Computed values

Calculations on Ag$_3$AsSe$_4$ (Pmn2$_1$, #31) with an optimally tuned hybrid (PBE-based) yield an optimally tuned short-range exact-exchange fraction of 27.4 % and a spatial spread of the Wannier orbital on which the hybrid functional is tuned of 2.44 Å².

With an optimally tuned hybrid (PBE-based), we obtain for Ag$_2$MgSiSe$_4$ (I$\bar{4}$2m, #121) an optimally tuned short-range exact-exchange fraction of 34.7 % and a spatial spread of the Wannier orbital on which the hybrid functional is tuned of 2.35 Å².